Computed values

hexagonal Ru<sub>3</sub>Os [P6<sub>3</sub>/mmc] / r2SCAN / mean energy for a set of vacant lattice sites 2.95 eV
orthorhombic CsKSnBi [Pbcm] / r²SCAN+rVV10 / mean energy for a set of vacant lattice sites 0.59 eV
rhombohedral MnAl<sub>5</sub> [R-3c] / r2SCAN / mean energy for a set of vacant lattice sites 0.64 eV
ErNi3Al9 [R32, no. 155] / r2SCAN / mean energy for a set of vacant lattice sites 1.94 eV
tetragonal Pr<sub>2</sub>HgSi<sub>2</sub> [P4/mbm] / r2SCAN / mean energy for a set of vacant lattice sites 1.60 eV
trigonal Mn<sub>2</sub>Co<sub>3</sub>Al [P-3m1] / r2SCAN / mean energy for a set of vacant lattice sites 1.64 eV
orthorhombic SmMgCo [Cmcm] / r2SCAN / mean energy for a set of vacant lattice sites 1.56 eV
TiRe [Pm-3m] / r2SCAN / mean energy for a set of vacant lattice sites 2.09 eV
Ra11Bi10 [Immm] / r²SCAN+rVV10 / mean energy for a set of vacant lattice sites 0.90 eV
YCuSi2 [Cmcm] / r2SCAN / mean energy for a set of vacant lattice sites 0.87 eV
orthorhombic La<sub>3</sub>Cu<sub>3</sub>Zn [Cmcm] / r2SCAN / mean energy for a set of vacant lattice sites 0.91 eV
Mn5Co6Ge [Immm] / r2SCAN / mean energy for a set of vacant lattice sites 1.75 eV